First-principles data

With r2SCAN+U, we obtain for CeYb₄O₅ (I4/m, #87) a calculated band gap of 0.00 eV.
With r2SCAN+rVV10, we obtain for Na₂ZrO₃ (C2/m, #12) a calculated band gap of 5.01 eV.